| formula | symmetry | functional | calculated Eg (direct) [eV] |
|---|---|---|---|
| CdVO3Cl | Pnma | HSE | 4.21 |